| Compound | System | Functional | Vacuum work function [eV] |
|---|---|---|---|
| YbCuSb2 | (100) film, about 13 Å thick | DFT-PBEsol | 4.01 |